Calculated properties

crystal & symmetry & system & theory & remark & result \\
\hline
ordered Si₀.₂₅Ge₀.₇₅C & Cm & point defect v_C⁰ (site 4 of 4), 32-atom simulation cell, with respect to the elemental phases & AM05 & doubtful: it includes the strain energy of another functional's geometry & formation energy 2.5 eV \\
BiNbZr₂(110) surface & P4/mmm & 15.5-Å-thick slab & HSE06 hybrid DFT & doubtful: it includes the strain energy of another functional's geometry & surface energy 1.4 J/m^2 \\
KSe & P6̄2m & point defect v_K⁰ (site 1 of 2), 36-atom host supercell & DD-r²SCANH & - & maximum local spin moment 0.111 μ_B \\
Pt₅Rh(100) surface & Cmmm & 9.7-Å-thick slab & r2SCAN meta-GGA & - & DOS near E_F (about ±0.2 eV) 1.746 states/eV per atom \\
Ba2SrAu6 & P6/mmm & - & DFT (PBEsol) & without LO-TO splitting & highest-frequency Γ mode without LO–TO splitting 134 cm⁻¹ \\
Rb₂HOCl(010) surface & P2₁/m & 8.8-Å-thick slab & TASK & doubtful: the result may have an error that comes from the set-up or the analysis & computed E_g 4.9 eV \\
Ga₂Pt₂Ba & - & (100) surface slab, ~9 Å thick, outermost Ga replaced by Al & HSE06 hybrid DFT & - & computed E_g 0.0 eV \\
Y3GeC & Cmcm & neutral N interstitial, 30-atom cell & HSE06 hybrid DFT & - & DOS near E_F (about ±0.4 eV) 0.430 states/eV per atom \\